Simulation summary

reaction MoO2Br2(g) + 3/8 (CH3)2NNH2(g) → Mo(s) + 3/4 CO2(g) + 3/8 N2(g) + 2 HBr(g) + 1/2 H2O(g) by RPBE//rev-vdW-DF2 (remark: this method missed its lab check, putting depositions too far uphill) -> electronic reaction energy ΔE_r 1.53 eV, reaction free energy at 200 °C with each gas at 1 bar -0.10 eV, reaction free energy at 300 °C with each gas at 1 bar -0.40 eV, reaction free energy at 400 °C with each gas at 1 bar -0.69 eV
reaction Ru(cymene)(tmm)(g) + 28/3 HCHO(g) → Ru(s) + 7 C2H2(g) + 28/3 CO(g) + 37/3 H2(g), cymene: p-cymene, tmm: trimethylenemethane by rev-vdW-DF2 (remark: this method missed its lab check, putting depositions too far uphill) -> electronic reaction energy ΔE_r 21.02 eV, reaction free energy at 200 °C with each gas at 1 bar 5.90 eV, reaction free energy at 300 °C with each gas at 1 bar 3.34 eV, reaction free energy at 400 °C with each gas at 1 bar 0.76 eV
reaction RhCp(CO)2(g) + 5/4 O2(g) → Rh(s) + 3/4 CpH(g) + CO2(g) + 9/4 CO(g) + 1/4 H2O(g) by rev-vdW-DF2 (remark: this method missed its lab check, putting depositions too far uphill) -> electronic reaction energy ΔE_r -3.54 eV, reaction free energy at 200 °C with each gas at 1 bar -4.97 eV, reaction free energy at 300 °C with each gas at 1 bar -5.24 eV, reaction free energy at 400 °C with each gas at 1 bar -5.51 eV